[SOGGA11] tungsten triselenide (Pm3̄m), +2.4% biaxial (001) strain at constant perpendicular cell length (remark: doubtful): energy difference ΔE with respect to the unstrained lattice = 18.44 meV per atom
[PET-OMat-S (machine-learned potential)] Nb₃Au₂ (I4/mmm), uniaxially strained by +3% along [100], zero transverse strain: energy difference ΔE with respect to the unstrained lattice = 10.66 meV per atom, stress along the uniaxial loading direction (positive for tension) = 6.134 GPa
[PET-OMAD-S (machine-learned potential)] ordered Ge₀.₄Sn₀.₆ (R3m), +3% (0001) biaxial strain: energy difference ΔE with respect to the unstrained lattice = 14.93 meV per atom, ⟨σ∥⟩ (tension positive) = 2.523 GPa
[DFT (r2SCAN)] hexagonal zinc telluride (P6₃mc), +3% [0001] uniaxial strain: energy difference ΔE with respect to the unstrained lattice = 6.567 meV per atom, stress along the uniaxial loading direction (positive for tension) = 2.620 GPa